First-principles data

Task: estimate the r²SCAN result for Cs substituting for Ba (next to 12 Ag and 6 Au) in Ba2Au5Ag5 (Pmmm) (12.5% Cs).
Answer: density of states within about 0.4 eV of the Fermi energy 0.361 states/eV per atom

Q: What does HSE give for neutral antisite Si on the Co sublattice (SiCo) (12-fold site) in hexagonal Co6ZrSi4 (P-6m2, no. 187) (supercell size: 33 atoms)?
A: The density of states within about 0.4 eV of the Fermi energy is 0.309 states/eV per atom.

Task: estimate the HSE result for hexagonal SnAg (P63/mmc, no. 194).
Answer: density of states within about 0.4 eV of the Fermi energy 0.341 states/eV per atom

Task: estimate the vdW-DF3-opt2 result for a neutral C vacancy in Si11C (P-4m2) (48-atom cell).
Answer: density of states within about 0.4 eV of the Fermi energy 0.091 states/eV per atom

Task: estimate the r²SCAN+SOC result for Se at the Te position (SeTe) in rhombohedral La2PTe (R-3m, no. 166) (1 of 7 replaced).
Answer: density of states within about 0.4 eV of the Fermi energy 0.414 states/eV per atom

Q: What does rev-vdW-DF2 give for Si substituting for C (next to 2 Ta, 1 W and 3 Zr) in Zr3Ta2WC6 (P1) (1 in 18)?
A: The density of states within about 0.4 eV of the Fermi energy is 0.306 states/eV per atom.

Task: estimate the mTASK result for Mo substituting for Co in Co2AlSi2 (P-3m1) (5.56% Mo).
Answer: density of states within about 0.4 eV of the Fermi energy 0.336 states/eV per atom

Q: What does GGA-PBEsol give for Si at the Al position (SiAl) in hexagonal Nb4AlC2P (P-6m2, no. 187) (1 of 4 replaced)?
A: The density of states within about 0.4 eV of the Fermi energy is 0.377 states/eV per atom.

Q: What does HSE give for neutral antisite W on the Cr sublattice (WCr) in orthorhombic WCr2BiO8 (Cmmm, no. 65) (supercell size: 24 atoms)?
A: The density of states within about 0.4 eV of the Fermi energy is 0.040 states/eV per atom, the electron spin polarization in an energy window around E_F is -46.41 %, the net spin magnetisation per cell is 8 Bohr magnetons and the highest spin moment of any atom is 2.539 Bohr magnetons.

Q: What does GGA-PBEsol give for tetragonal Sr2Ir3AgGa4 (P-4m2, no. 115)?
A: The density of states within about 0.4 eV of the Fermi energy is 0.474 states/eV per atom.

Task: estimate the WC result for neutral antisite Pt on the Ga sublattice (PtGa) (8-fold site) in tetragonal Sr2MgPt4Ga3 (P-4m2, no. 115) (supercell size: 40 atoms).
Answer: density of states within about 0.4 eV of the Fermi energy 0.449 states/eV per atom

Task: estimate the mBEEF result for Mg at the Ca position (MgCa) (next to 8 Au, 4 Bi and 2 Ca) in hexagonal Ca2Au3Bi (P6/mmm, no. 191) (8.33% Mg substitution) (remark: doubtful).
Answer: density of states within about 0.4 eV of the Fermi energy 0.310 states/eV per atom

Task: estimate the GGA-PBEsol result for a neutral Nb vacancy (VNb) in hexagonal TiNbCAs (P63mc, no. 186) (supercell size: 32 atoms).
Answer: density of states within about 0.4 eV of the Fermi energy 0.430 states/eV per atom

Task: estimate the HSE06+D3(BJ) result for 2Ha-TaSe2.
Answer: density of states within about 0.4 eV of the Fermi energy 0.535 states/eV per atom

Task: estimate the r²SCAN+SOC result for Re at the Pt position (RePt) in cubic PtCu3 (Pm-3m, no. 221) (1 of 8 replaced).
Answer: density of states within about 0.4 eV of the Fermi energy 0.515 states/eV per atom

Task: estimate the r²SCAN result for As substituting for Ge in Mg4Ir2GeSi (P-6m2) (1 in 4).
Answer: density of states within about 0.4 eV of the Fermi energy 0.204 states/eV per atom

Task: estimate the optPBE-vdW result for Cu3AsS4 (P-43m).
Answer: density of states within about 0.4 eV of the Fermi energy 0.491 states/eV per atom

Q: What does mTASK give for Ge at the As position (GeAs) in tetragonal In4NPAs2 (P-42m, no. 111) (1 of 8 replaced)?
A: The density of states within about 0.4 eV of the Fermi energy is 0.125 states/eV per atom.

Q: What does GGA-PBEsol give for monoclinic Hf5FeSb2 (C2/c, no. 15)?
A: The density of states within about 0.4 eV of the Fermi energy is 0.984 states/eV per atom.

Q: What does HSE give for a neutral O interstitial in V2ReMoS8 (Pmm2) (24-atom cell) (remark: doubtful: the cells may be in different spin or electronic states, so their differences needn't come from the stated change)?
A: The density of states within about 0.4 eV of the Fermi energy is 0.216 states/eV per atom.

Task: estimate the MS1 result for S at the O position (SO) (next to 2 Cu) in orthorhombic Ca2CuO3 (Immm, no. 71) (1 of 15 replaced).
Answer: density of states within about 0.4 eV of the Fermi energy 0.128 states/eV per atom

Q: What does r²SCAN+SOC give for Zn at the Pt position (ZnPt) in tetragonal NbMo5Pt2 (P-4m2, no. 115) (1 of 8 replaced)?
A: The density of states within about 0.4 eV of the Fermi energy is 0.941 states/eV per atom.

Q: What does GGA-PBEsol give for Cd at the Ag position (CdAg) in cubic CaPt4Ag (F-43m, no. 216) (1 of 8 replaced) (remark: doubtful)?
A: The density of states within about 0.4 eV of the Fermi energy is 0.537 states/eV per atom.

Q: What does GGA-PBEsol give for B substituting for C (site 6 of 8) in Si3C4 (Imm2) (12.5% B)?
A: The density of states within about 0.4 eV of the Fermi energy is 0.063 states/eV per atom.